DFT results

1. WNb2TaP4 (Pmm2, no. 25): PET-OMat-S (machine-learned potential) formation energy -0.82 eV/atom
2. Sb2SnSe5 (P1, no. 1), under biaxial strain of -1.6% in the (001) plane: r2SCAN+D3(BJ) lowest zone-centre optic mode frequency (negative when imaginary) 37.49 1/cm
3. PdLaSi (P-6m2, no. 187): vdW-DF-cx (remark: doubtful: it relaxed to a cell whose proportions differ from the given one's by over 8%) θ_D from elastic constants 220.7 K
4. GaNb4SiN2 (P-6m2, no. 187): PET-OMat-S (machine-learned potential) formation energy -0.69 eV/atom